Calculated properties

a single W adatom on Re(0001) was studied in r2SCAN+rVV10, where its shortest interatomic distance to Re at the top of the lowest hopping barrier equals 2.35 Å, its adatom z coordinate at the saddle point of the easiest hop, with the clean surface's topmost atom at z = 0 equals 1.81 Å, its net Bader charge at the saddle point of the lowest-energy hopping path equals 0.14 e and its absolute Hirshfeld spin moment of the adatom at the saddle point of the easiest hop equals 0.00 Bohr magnetons.
Within r2SCAN+rVV10, an isolated W adatom on one Re layer pseudomorphic with Ru(0001) (remark: the added element's arrangement is assumed) is found to have a shortest interatomic distance to Re at the top of the lowest hopping barrier of 2.37 Å, an adatom z coordinate at the saddle point of the easiest hop, with the clean surface's topmost atom at z = 0 of 1.86 Å, a net Bader charge at the saddle point of the lowest-energy hopping path of 0.23 e and an absolute Hirshfeld spin moment of the adatom at the saddle point of the easiest hop of 0.00 Bohr magnetons.